compound  space group  case  functional  remark  result
NbHfCN  No. 123  +1.5% biaxial strain in the (001) plane  GGA-PBEsol  -  lattice parameter a 3.199 Å; unit-cell parameter c 4.483 Å; ρ 10.77 g/cc; mean nearest-neighbour distance 2.242 Å; shortest center-to-vertex distance in the N coordination polyhedron 2.242 Å; longest N bond length in the first coordination shell 2.262 Å
AlLiPI  No. 186  +1% biaxial strain in the (0001) plane  GGA-PBEsol  doubtful  density of states N(E) averaged over approximately EF ± 0.2 eV 0.157 states/eV per atom